Computed values

BaAl₂Se₂Te₂ (space group No. 66) by MACE-MPA-0 (machine-learned potential) => bulk modulus B 23 GPa
PdN₂O₆, two-dimensional (2D) nanosheet by DFT-HSE06 => electron affinity 4.73 eV
GdScGe (gadolinium scandium germanide) (space group No. 139), (1 0 0) surface, t_film = 8.4 Å by DFT-HSE06 => average DOS within approximately ±0.2 eV of the Fermi level 0.357 states/eV per atom, spin polarization near E_F 84.58 %, maximum site-projected spin moment 7.372 Bohr magnetons
Ga₄TeSeS₂ (space group No. 6), two-dimensional (2D) nanosheet, 2-layer slab by HSE06+D3 => cleavage energy E_cl 0.19 J/m^2
La₂TeS₂ (space group No. 70) by DFT-r2SCAN => ΔE_f -2.24 eV atom⁻¹
Ba₂CN₂BrCl (space group No. 1) by DFT-HSE06 => length of lattice vector a 4.616 Å, unit cell dimension b 5.577 Å, c-axis length 7.819 Å, mass density 3.922 g/cm³, average nearest-neighbor distance 2.246 Å, average distance d_avg from Cl to the 4 nearest atoms 3.252 Å
SnSb₂Te₄ (space group No. 166), Sn-site Cd, 1 of 4 replaced by DFT-HSE06 => theoretical widest DOS gap near the Fermi level E_F 0.559 eV, theoretical E_LUMO − E_HOMO 0.559 eV
In3GaSe4 (space group P1), neutral Se vacancy (site 2 of 8), 32-atom cell, from the pure elements by rVV10 => E_form 2.00 eV
Ti₃Ni₄Ge₂Si₂ (space group No. 12), Ni-site Zn, 1 of 12 replaced by DFT-HSE06 => theoretical E_LUMO − E_HOMO 0.000 eV
LaScC (space group Pmmn), Sr substituting for La, 1 in 12 by SevenNet-l3i5 (machine-learned potential) (remark: doubtful: it relaxed to a cell whose proportions differ from the given one's by over 8%) => ΔE_sub 0.26 eV
Co₁₀Ni₃Pt₃ intermetallic (space group No. 44) by DFT-r2SCAN => ΔE_f -0.06 eV atom⁻¹
SrRuAlO₆ (strontium ruthenium aluminum oxide) (space group No. 149), (112̄0) surface, t_film = 10.0 Å by DFT-HSE06 (remark: doubtful: it includes the strain energy of another functional's geometry) => surface energy γ 0.49 J/m^2